Calculated properties

formula, method, result
Σ3 (110) twist grain boundary in Mo with substitutional S at the tight site, "r2SCAN (on a learned potential's structure, coarse mesh)", segregation energy per defect -0.938 eV
O-doped Cu Σ27(115) grain boundary (compact substitutional site), PET-MAD (a learned potential), segregation energy per defect -0.974 eV; excess volume 0.506 Å
"Σ13(510) GB of Mo (2× cell, V_Mo at the tightly packed site)", PET-MAD (a learned potential), segregation energy per defect -0.424 eV; boundary energy 2.38 J/m²; excess volume 0.322 Å
Co Σ5(310) GB model 2 with S_i at site 2 and B_i at site 3, PET-OMATPES (a learned potential), segregation energy per defect -1.92 eV; boundary energy -1.38 J/m²; excess volume 1.10 Å
Cu Σ3(111) GB with interstitial S at site 1, PET-MAD (a learned potential), segregation energy per defect 0.793 eV; boundary energy 2.32 J/m²; excess volume 2.63 Å
C-segregated Σ13(510) copper grain boundary (interstitial position 2), PET-MAD (a learned potential), segregation energy per defect -0.558 eV; boundary energy 0.655 J/m²; excess volume 0.373 Å
Mo Σ5(310) GB with interstitial C (site 1) and substitutional C (compressed site), PET-MAD (a learned potential), segregation energy per defect -1.38 eV; boundary energy -1.17 J/m²; excess volume 0.980 Å
"Σ3(112) grain boundary in W with C in hole 1 and C in hole 3 and S for its roomy atom, in a 2-fold cell", PET-MAD (a learned potential), segregation energy per defect -1.55 eV; excess volume 1.17 Å